We ran DFT (r2SCAN) on Al3 Cu2 Rh1 (space group Cmmm) (remark: without LO-TO splitting) and found that its highest optical phonon frequency at Γ is 345 cm^-1. We ran HSEsol on Br5 Fr1 K4 (space group Immm) and found that its calculated bandgap is 5.06 eV. We ran DFT-PBEsol on PtZn2Si (space group P63/mmc) (remark: without LO-TO splitting) and found that its highest optical phonon frequency at Γ is 338 cm^-1. We ran hybrid DFT (HSE06) on AgCuAl2Se4 (space group I-42m) and found that its calculated bandgap is 1.78 eV.